DFT results

RbAuO2 [Cmcm] was studied in DFT-HSE06, where its theoretical least direct gap equals 3.67 eV. half-Heusler LaPdBi was studied in DFT-HSE06, where its theoretical least direct gap equals 0.85 eV. Zn2GaPN4 [I-4] was studied in r2SCANh, where its theoretical least direct gap equals 4.25 eV and its density equals 5.66 g/cm³. RbPaF6 [Cmme] was studied in r2SCAN+rVV10, where its theoretical least direct gap equals 4.69 eV. Within r2SCAN+rVV10, K4Mn2SnAs4 [I-42m] is found to have a theoretical least direct gap of 1.57 eV. Within DFT-r2SCAN, B4CO4 [I-4] is found to have a theoretical least direct gap of 6.41 eV. Al2SnTe4 [P4/nbm] was studied in DFT-HSE06, where its theoretical least direct gap equals 1.53 eV. Within DFT-HSE06, BF3 [P3121] is found to have a theoretical least direct gap of 10.84 eV.